First-principles data

| crystal | system | method | remark | result |
|---|---|---|---|---|
| otherwise H-covered Si(001)-2×1 | band of the umbrella of GeH3 bonded to Ge (2 modes per cell) at the reacting site after the step Ge2H6(g) → GeH3* + GeH3* (at neighbouring atoms of two dimers in one row (bare Ge and bare Ge)), 2.4 nm² cell | r2SCAN+rVV10 | the product may have lower forms | harmonic vibrational frequency (intensity-weighted average) 778 cm⁻¹; harmonic wavenumber after deuteration (H → D) 558 cm⁻¹ |
| OH-terminated α-cristobalite SiO2(101) with 4.9 single Si-OH groups per nm² | band of the skeletal bend at N bonded to two C and Hf (mixed with the Hf-N stretch of N bonded to two C and Hf; the higher in wavenumber of 2 such; one mode per cell) at the reacting site after the step O-H* + Hf(NEtMe)4 → O-Hf(NEtMe)3* + HNEtMe, in-plane cell area of 1.6 nm² | rev-vdW-DF2 | such values missed their lab check in r2SCAN+rVV10; the product may have lower forms | harmonic frequency 536 cm⁻¹ |